Simulation summary

tetragonal lithium tantalate (space group P4/mbm)
functional: MACE-MPA-0 (machine-learned potential)
energy relative to the R3c structure: 92.26 meV/atom

tetragonal lithium niobate (space group P4/mbm)
functional: SevenNet-l3i5 (machine-learned potential)
energy relative to the R3c structure: 106.4 meV/atom